Simulation summary

reaction Ru(Me-amd)2(CO)2* → Ru(CH3NC(CH3)NCH2)(Me-amd)(CO)2* + H* on Al-terminated RuAl(100) precovered with 1.9 Me-amd per nm², 1.61 nm² cell, Me-amd: N,N'-dimethylacetamidinate
functional: optB88-vdW//rev-vdW-DF2
remark: the same calculation in rev-vdW-DF2 missed its lab check on clean surfaces' barriers; any barrier to entering the layer is left out
energy of the transition state relative to the gas-phase reactant: -0.94 eV

reaction Ti(N(CH3)2)2Cl2* → Ti(N(CH3)2)2Cl* + Cl* on Si-terminated C54-TiSi2(111) precovered with 7.3 CH3 per nm², 1.36 nm² cell
functional: RPBE//rev-vdW-DF2
remark: the layer has a lower arrangement that the search missed; the surface itself rearranges; counts from the reactant's rearranged layer; the top may be too high, as its layer is in a higher form than the reactant's; may include a further rebuilding of the surface
energy of the transition state relative to the gas-phase reactant: 2.89 eV

reaction Rh(MeCp)(chd)* → Rh(chd)* + (MeCp)* on Rh(100), chd: 1,3-cyclohexadiene
functional: rev-vdW-DF2
remark: this method missed its lab check; the path may rise further; only an estimate, as no saddle converged
energy of the transition state relative to the gas-phase reactant: -1.55 eV

the reaction Zn(C2H5)2* → Zn(C2H5)* + C2H5* on Mo(110) precovered with 5.3 Br per nm², 1.12 nm² cell
functional: RPBE//rev-vdW-DF2
remark: the layer rearranges into a higher form than its reference, and a lower one may exist; the top lies below the separated reactants or products
energy of the transition state relative to the gas-phase reactant: 0.54 eV
energy of the transition state less that on the clean surface, both relative to the gas: 1.07 eV

the reaction Co(iPr-amd)2* → Co(iPr-amd)* + iPr-amd* on Si-terminated CoSi2(111) precovered with 5.4 Cl per nm², 1.49 nm² cell, iPr-amd: N,N'-diisopropylacetamidinate
functional: RPBE//rev-vdW-DF2
remark: a lower path may have been missed; may be bound too weakly, as this method favours another spin
energy of the transition state relative to the gas-phase reactant: 3.05 eV

WO2* → WO* + O* on Si-terminated tetragonal WSi2(112) with 16.9 preadsorbed Si atoms/nm², 1.24 nm² cell
functional: optB88-vdW//rev-vdW-DF2
remark: the same calculation in rev-vdW-DF2 missed its lab check on clean surfaces' barriers; the layer has a lower arrangement that the search missed; the surface itself rearranges
energy of the transition state relative to the gas-phase reactant: -4.77 eV
energy of the transition state less that on the clean surface, both relative to the gas: -0.35 eV

the reaction AlH3(N(CH3)3)* → AlH2(N(CH3)3)* + H* on Ru(0001) precovered with 1.3 hfac per nm², 1.59 nm² cell, hfac: hexafluoroacetylacetonate
functional: r2SCAN+rVV10//rev-vdW-DF2
remark: the same calculation in rev-vdW-DF2 missed its lab check on clean surfaces' barriers
energy of the transition state relative to the gas-phase reactant: -5.00 eV

elementary step AlI3* → AlI2* + I* on Al3Ti(110) (Al termination) with CH3CH(CH3)O pre-adsorbed at 3.6 per nm², 1.4 nm² cell
functional: RPBE//rev-vdW-DF2
remark: the saddle has no imaginary mode on a rigid slab; the layer rearranges into a higher form than its reference, and a lower one may exist; any barrier to entering the layer is left out; the top lies below the separated reactants or products
energy of the transition state relative to the gas-phase reactant: 1.66 eV

reaction ScCp3* → ScCp2* + (Cp)* on Al/Sc-terminated Al3Sc(111) precovered with 10.3 Sc per nm², 2.03 nm² cell
functional: optB88-vdW//rev-vdW-DF2
remark: the same calculation in rev-vdW-DF2 missed its lab check on clean surfaces' barriers; the program warned about an electronic state; only an estimate, as no saddle converged
energy of the transition state relative to the gas-phase reactant: -3.65 eV

SiH3CH3(ads) → CH3(ads) + SiH3(ads) on Si-terminated MoSi2(112) (tetragonal phase) precovered with 5.6×10¹⁴ I atoms/cm², 1.24 nm² cell
functional: r2SCAN+rVV10//rev-vdW-DF2
remark: the same calculation in rev-vdW-DF2 missed its lab check on clean surfaces' barriers; the barrier may be far too high, as the path may not begin at the reactant's lowest pose; the surface itself rearranges; the layer rearranges into a higher form than its reference, and a lower one may exist; the search may have missed a lower arrangement of the layer
energy of the transition state relative to the gas-phase reactant: 1.95 eV

reaction NiCp(NO)* → Ni(NO)* + (Cp)* on Ni/Si-terminated NiSi(111) precovered with 5.2 CH3 per nm², 1.16 nm² cell
functional: optB88-vdW//rev-vdW-DF2
remark: the same calculation in rev-vdW-DF2 missed its lab check on clean surfaces' barriers; the layer rearranges into a higher form than its reference, and a lower one may exist; a lower path may have been missed
energy of the transition state relative to the gas-phase reactant: 0.81 eV

the reaction N2H4* → NH2NH* + H* on Ir(111) precovered with 2.9 PF3 per nm², 1.03 nm² cell
functional: RPBE//rev-vdW-DF2
remark: any barrier to entering the layer is left out
energy of the transition state relative to the gas-phase reactant: 0.08 eV

Co(CO)4* ⟶ Co(CO)3* + CO* on Co/Si-terminated CoSi(100) with a N(CH3)2 areal density of 2.6 per nm², 1.17 nm² cell
functional: optB88-vdW//rev-vdW-DF2
remark: the same calculation in rev-vdW-DF2 missed its lab check on clean surfaces' barriers; the barrier may be too high, as the path starts above the reactants' lowest state; the saddle is mainly another motion than the bond's breaking
energy of the transition state relative to the gas-phase reactant: -2.29 eV

the reaction SiCl4* → SiCl3* + Cl* on Si-terminated Mo3Si(110) precovered with 11.8 N per nm², 1.35 nm² cell
functional: rev-vdW-DF2
remark: this method missed its lab check on clean surfaces' barriers; the layer has a lower arrangement that the search missed; the surface itself rearranges; counts from the reactant's rearranged layer; may include a further rebuilding of the surface
energy of the transition state relative to the gas-phase reactant: -0.11 eV

splitting of surface-bound SiH3Cl into adsorbed SiH2Cl and one hydrogen adatom on the silicon-terminated (10-12) face of TaSi2 precovered with 6.5 iodine atoms per square nanometer, 1.53 nm² cell
functional: optB88-vdW//rev-vdW-DF2
remark: the same calculation in rev-vdW-DF2 missed its lab check on clean surfaces' barriers; the barrier may be far too high, as the path may not begin at the reactant's lowest pose; the surface itself rearranges; the layer rearranges into a higher form than its reference, and a lower one may exist; the search may have missed a lower arrangement of the layer; getting through the layer probably has a higher barrier
energy of the transition state relative to the gas-phase reactant: 0.92 eV

reaction Al(CH3)2Cl* → Al(CH3)Cl* + CH3* on the Al termination of θ-CuAl2(001) precovered by hfac at 2.2 per nm², 1.83 nm² cell, hfac: hexafluoroacetylacetonate
functional: r2SCAN+rVV10//rev-vdW-DF2
remark: the same calculation in rev-vdW-DF2 missed its lab check on clean surfaces' barriers; the layer has a lower arrangement that the search missed; counts from the reactant's rearranged layer; the top may be too high, as its layer is in a higher form than the reactant's; the search may have missed a lower arrangement of the layer
energy of the transition state relative to the gas-phase reactant: -0.55 eV